Computed values

harmonic transition-state theory on r²SCAN+rVV10//rev-vdW-DF2 run on reaction MoCp(CO)2(NO)* → Mo(CO)2(NO)* + (Cp)* on Mo(110) precovered with 11.4 O per nm², surface cell area 1.75 nm² (remark: the same calculation in rev-vdW-DF2 missed its lab check on clean surfaces' barriers; the layer has a lower arrangement that the search missed; the layer rearranges into a higher form than its reference, and a lower one may exist; may be too fast, as any rise to the separated fragments isn't counted) finished: log10(reaction probability per collision from the gas) at 300 °C, site blocking by the layer ignored = -7.4
r²SCAN+rVV10 run on rock salt lead sulfide, point defect Clᵢ (remark: the guest may have taken a host atom's site) finished: minimum Cl–Pb interatomic distance in charge state +1 = 3.04 angstrom
r²SCAN+rVV10//rev-vdW-DF2 run on reaction Rh(acac)(cod)* → Rh(cod)* + acac* on Rh(211) precovered with 7.9 O per nm², 1.78 nm² cell, acac: acetylacetonate, cod: 1,5-cyclooctadiene (remark: the same calculation in rev-vdW-DF2 missed its lab check on clean surfaces' barriers; any barrier to entering the layer is left out; only an estimate, as no saddle converged; the slab's lower magnetic state isn't used) finished: transition-state energy referenced to the vapour-phase reactant = -1.59 eV
rev-vdW-DF2 run on reaction Ir(C2H4)2(acac)* → Ir(CH3C(O)CC(CH3)O)(C2H4)2* + H* on Ir(211) precovered with 7.7 CO per nm², 1.82 nm² cell, acac: acetylacetonate (remark: this method missed its lab check on clean surfaces' barriers) finished: activation barrier relative to the adsorbed reactant = 0.72 eV, transition-state energy referenced to the vapour-phase reactant = -0.21 eV, transition-state energy relative to that on the clean surface, both referenced to the gas phase = 2.16 eV
r2SCAN run on hexagonal Al₃Ir (space group P6₃/mmc), Na₃As structure, under uniaxial tensile stress along [21̄1̄0] (remark: not checked against measurements; in r2SCAN an instability sets in before the peak) finished: critical engineering strain ε_c at peak tensile stress = 22.5 %
r²SCAN ΔSCF on r²SCAN+rVV10 geometries run on α-cristobalite SiO2(101) with 2.4 OSiMe3 and 2.4 OH per nm², O atom (in a molecule with no bond to the surface; bonded to H and C; donating an H bond to O) of intact adsorbed EtCOOH, coverage 0.61 per nm² (remark: not checked against measurements; one of several forms of this termination; at best metastable, as a reacted form is lower) finished: core-level O 1s binding-energy shift (relative to O bonded to H and C in gaseous EtCOOH) = -1.59 eV, initial-state part of the O 1s shift (relative to O bonded to H and C in gaseous EtCOOH) = -0.36 eV, final-state (screening) part of the O 1s shift (relative to O bonded to H and C in gaseous EtCOOH) = -1.23 eV
PW6B95-D3(BJ)//ωB97X-D3(BJ) run on gaseous Mo(EtCp)2 (remark: the singlet is spin-contaminated, so the true gap may be twice this) finished: singlet–triplet splitting E(S) − E(T) = 28.2 kJ mol⁻¹
LDA run on perovskite SrZrO3 with 1 Ga for Zr and 1 interstitial H in 8 formula units, lowest arrangement found, stress-free, space group P1, pseudocubic axes a ≤ b ≤ c (remark: the same calculation in PBEsol on the r2SCAN+rVV10 structure missed its lab check) finished: a-axis high-frequency permittivity ε_∞ = 4.61, bb component of the electronic dielectric tensor = 4.59, ε_∞ along c = 4.53
LAK on r²SCAN geometries run on amorphous Ga₂O₃ (a-Ga₂O₃), O atom (bonded to 3 Ga; 3.94 Å from the defect) at interstitial H (charge -1; as a hydroxyl; nearest metals Ga at 2.5 Å, Ga at 2.6 Å, Ga at 3.1 Å, Ga at 3.1 Å and Ga at 3.2 Å) (remark: such values missed their lab check; a learned potential made the glass; metals trap two of the electrons; includes a lasting rearrangement of the glass) finished: ¹⁷O quadrupole coupling constant (C_Q) = 5.40 MHz
RPBE on r²SCAN geometries run on hexagonal V₂AlC (vanadium aluminum carbide) (space group P6₃/mmc), Geᵢ diffusion (remark: not checked against measurements) finished: E_m in the (001) plane = 0.16 eV, upper limit on the migration energy for diffusion in all three dimensions = 5.21 eV, highest saddle-point energy along the Ge diffusion path relative to bulk Ge = 3.61 eV
LC-ωPBE run on O3≡Si• dangling bond near the SiO₂/Si(110) interface, 4.3 Å into the amorphous SiO2 from interface 2, total charge 0, reaction: Si• + HCl → Si-Cl + H (remark: one path at one site in one model; not checked against measurements) finished: ΔE(∞), reactants and products each at infinite separation = -0.20 eV
RPBE//r²SCAN+rVV10 run on clean RuO₂(110), etch step CH3F(g) → CH3 (on 1 Ru) + F (on 1 Ru) (CH3F breaking its C-F bond), 1.18 nm² surface cell (remark: not checked against measurements; its electronic state is in doubt; r2SCAN+rVV10's magnetism here may be an artefact) finished: activation energy from the adsorbed state = 1.42 eV, E_TS − E_separated reactants = 1.31 eV, reverse barrier = 1.32 eV
r2SCAN run on HfSi2 (space group Cmcm), (100) surface, C49 structure, axes c < a < b, 16.5 Å slab, relaxed in the 1×1 cell, a cut that shares one atomic plane's atoms between the two sides, with 1 Hf and 1 Si per cell outermost on one side and 1 Hf and 3 Si per cell on the other, on the side cut with 1 Hf and 1 Si per cell outermost, for the Si atom 0.68 Å below the outermost atom (remark: r2SCAN probably overstates the clean faces' magnetism) finished: atomic displacement along the outward surface normal from the bulk-truncated position = 1.16 angstrom, in-plane shift Δr_∥ from the bulk lattice site = 2.30 angstrom, q_Bader = -0.10 e, minimum Si-Si distance = 2.387 angstrom, magnetic moment on the atom = 0.00 μB
harmonic transition-state theory on rev-vdW-DF2 run on reaction SiHCl₃* → SiHCl₂* + Cl* on Si-terminated TaSi₂(101̄2) precovered with 3.9 N(CH₃)₂ per nm², surface cell area 1.53 nm² (remark: this method missed its lab check on clean surfaces' barriers; the layer rearranges into a higher form than its reference, and a lower one may exist; the barrier may be too low, as DFT didn't follow the whole path) finished: 300 °C reverse rate constant per site at unit coverages, log10(k/s⁻¹) = 3.4
r²SCAN ΔSCF run on amorphous indium zinc oxide with an atomic In:Zn ratio of 5:1, In atom (neighbours O at 2.05, 2.07, 2.09, 2.24 and 2.47 Å; nearest metal In at 3.13 Å), sample 7, generated by quenching, no defect introduced (remark: not checked against measurements; a learned potential made the glass) finished: In 3d BE shift vs. mean In BE of the defect-free film = 0.28 eV
harmonic transition-state theory on optB88-vdW//rev-vdW-DF2 run on dissociation of adsorbed Pt(CH₂CHCH₂) into adsorbed Pt(CH₂CCH₂) and H on Pt(111) (remark: the same calculation in rev-vdW-DF2 missed its lab check on barriers) finished: log10(k_f/s⁻¹) at 200 °C = 1.5, log10(k_f/s⁻¹) at 300 °C = 3.5, log10(k_f/s⁻¹) at 400 °C = 4.9, 300 °C reverse rate constant per site at unit coverages, log10(k/s⁻¹) = 5.6
PBE0-D3(BJ) on r²SCAN+rVV10 geometries run on non-crystalline Hf₂Si₂O₅N₂, reaction Si-O + H2 → Si-H + H-O of one molecule with one Si-O bond, one site selected for a low TS, d(Si–O) = 1.64 Å, neighbors: 3 O + 1 N (attacked Si), 1 Si + 2 Hf (leaving O), angles to the bond at O = 90°, 138° (remark: barely checked against measurements; a learned potential made the glass; other bonds change too; probably about 0.2 eV too low, to judge by coupled cluster on molecules; the search is unsure in glasses with a metal; the attacked bond doesn't fully break) finished: transition-state energy relative to the gas-phase molecule and pristine glass = 1.39 eV, barrier height from the molecule's lowest-energy configuration adjacent to the bond = 1.43 eV
HSE06 run on fluorine-on-oxygen substitutional defect in amorphous indium-gallium-zinc oxide (In:Ga:Zn molar ratio of 4:1:1), O site, original bond lengths 1.96 Å (Zn) and 2.09, 2.14, 2.20 Å (In) (remark: a learned potential made the glass; not checked against measurements; one site in one model) finished: Fermi level, counted upwards from the conduction band minimum, at which the ion takes two electrons and parts into a neutral O vacancy and a distant ion (charge +1) = 0.86 eV
PBEsol on HSE06 geometries run on zircon-type ZrSiO₄, N_O–N_O complex, charge -1, spin 1/2, about C1 symmetry, nucleus: Zr with 7 O at 2.13 to 2.30 Å and 1 N at 2.16 Å, 2.16 Å from the atom with the most spin (remark: this charge is never the stable one; the isotropic part lacks core polarization) finished: Zr-91 spin-dipolar hyperfine constant A_dip (A∥ = A_iso + 2A_dip) = -0.98 MHz
r²SCAN ΔSCF on r²SCAN+rVV10 geometries run on hydroxylated anatase TiO2(001), with 4.7 terminal OH per nm², C atom (bonded to 2 H, N and C) of intact adsorbed BuNH2, coverage 0.78 per nm² (remark: not checked against measurements; the real surface's full reconstruction is left out; at best metastable, as a reacted form is lower) finished: core-level C 1s binding-energy shift (relative to C bonded to 2 H, N and C in gaseous BuNH2) = 0.16 eV, initial-state part of the C 1s shift (relative to C bonded to 2 H, N and C in gaseous BuNH2) = 1.42 eV, final-state (screening) part of the C 1s shift (relative to C bonded to 2 H, N and C in gaseous BuNH2) = -1.26 eV
DD-r²SCAN run on diamond-cubic germanium (space group Fd3̄m), P_Ge–S_Ge complex, ground-state configuration in each charge state finished: lowest principal value of the force dipole tensor at defect charge q = +1, Fermi level at the top of the valence band (positive when it dilates the crystal) = -5.4 eV, intermediate principal component of the defect elastic dipole in charge state +1, Fermi energy at the valence-band maximum, positive for a defect that expands the host = -5.4 eV, maximum principal elastic dipole, charge +1, E_F − E_VBM = 0 (positive for expansion) = 12.6 eV
r²SCAN with semicore states run on amorphous In-Ga-Zn oxide (In:Ga:Zn = 2:1:3), Ga atom (bonded to 4 O at 1.82 to 1.89 Å) (the higher in coupling of 2 such), defect-free, quenched sample 3 (remark: such values missed their lab check; a learned potential made the glass) finished: C_Q(⁷¹Ga) = -12.8 MHz
rev-vdW-DF2 run on bare Ti(0001), ordered monolayer of the phosphonic acid C8H19O3P (R-PO(OH)2 → RPO3H* + ½ H2, R = octyl), 3.37 molecules per nm², 1 per cell (remark: this kind of calculation missed its lab check; r2SCAN+rVV10's magnetism here may be an artefact; a packing that reacted further is lower, so the layer may not last; without spin, though the layer may be magnetic) finished: monolayer height, measured from the uncoated surface's highest atom to the molecules' highest atom with H omitted = 9.4 angstrom
r²SCAN on HSE06 geometries run on ordered Hf₀.₅Zr₀.₅O₂ (space group Pc), Ta_Hf–Y_Zr complex, polar orthorhombic phase, Hf and Zr in alternate (001) planes, charge +1, spin 1/2, about C1 symmetry, nucleus: Y with 8 O at 2.19 to 3.02 Å, part of the defect, 2.38 Å from the atom with the most spin (remark: a lower, rearranged state exists; the isotropic part lacks core polarization) finished: isotropic part of the ⁸⁹Y hyperfine tensor = 1.43 MHz, anisotropic ⁸⁹Y hyperfine parameter b (A∥ = a + 2b) = -0.54 MHz
HSE06-D3(BJ)//r²SCAN+rVV10 run on FeF₃ (bulk) (space group R-3c), etch reaction FeF3(s) + Hhfac(g) → FeF2(hfac)(g) + HF(g) (remark: only r2SCAN+rVV10 has a lab check's verdict) finished: ΔE_rxn per atom removed (overall reaction) = 1.78 eV
r2SCAN run on cubic PbSe (lead selenide) (space group Fm3̄m), (110)-oriented surface, 17.5 Å thick slab, stepped cut, 6.18 × 8.74 Å surface cell, topmost Se atom finished: q_Bader = -0.92 e, minimum Se-Pb distance = 2.862 angstrom
r2SCAN run on cubic ordered Ga₀.₂₅Al₀.₇₅P (space group P4̄3m), point defect Ag_Al, alloy with an ordered atomic arrangement finished: net atomic charge of Ag from Bader analysis, defect charge state +1 = 0.21 e, net atomic charge of Ag from Bader analysis, defect charge state -2 = 0.11 e
HSE06 run on N vacancy near the amorphous Al₂O₃/amorphous Si₃N₄ interface, site in the amorphous Si₃N₄ film, 5.2 Å off interface 2, CN = 3 (Si) (remark: one site in one model; the defect moves or rebonds away from this site; its rebonding leaves an atom further out short of a bond; not converged with the cell's size; this method missed its lab check; includes rebonding) finished: configuration coordinate displacement ΔQ for the +3/-1 transition = 15.9 amu^½ Å
LAK on r²SCAN geometries run on amorphous indium gallium oxide with an atomic In:Ga ratio of 3:1, O atom (neighbours In at 2.02 Å (which has 4 O), In at 2.10 Å (5 O), In at 2.12 Å (6 O); 3.16 Å from the defect) at an O vacancy (charge +2; the missing O was bonded to 2 In and 1 Ga; nearest metals Ga at 2.1 Å, In at 2.5 Å, In at 2.7 Å, In at 3.1 Å and In at 3.2 Å) (remark: such values missed their lab check; a learned potential made the glass) finished: ¹⁷O quadrupole coupling constant (C_Q) = 3.13 MHz, electric-field-gradient (EFG) asymmetry η = 0.79
ωB97M-V/C-PCM//B3LYP-D4 run on the aqueous reaction SiF3(CH2SiH3) + H3PO4 → SiH3(CH3) + SiF3(OP(O)(OH)2), undissociated molecules at 1 mol/L in pure water, no explicit solvent (remark: checked against only a few measurements) finished: free energy of reaction ΔG_r (T = 25 °C) = -63.7 kJ mol⁻¹
LDA run on a bilayer of boron phosphide on MoSSe (Se-Mo-S from the bottom) in AbA Cb stacking, sites lettered from the bottom, anions in capitals, strained to a common lattice (remark: not checked against measurements) finished: VBM relative to the vacuum level above = -5.408 eV, CBM vs. vacuum (top surface) = -4.549 eV
r2SCAN run on cubic indium phosphide (space group F4̄3m), Ca_In–V_In complex, in the most stable geometry along its diffusion pathway (remark: the pair may not be bound; a rival form or path lies close; this method missed its lab check) finished: lowest principal value of the force dipole tensor at defect charge q = -4, Fermi level at the top of the valence band (positive when it dilates the crystal) = -4.5 eV, intermediate principal component of the defect elastic dipole in charge state -4, Fermi energy at the valence-band maximum, positive for a defect that expands the host = -2.6 eV, maximum principal elastic dipole, charge -4, E_F − E_VBM = 0 (positive for expansion) = -1.9 eV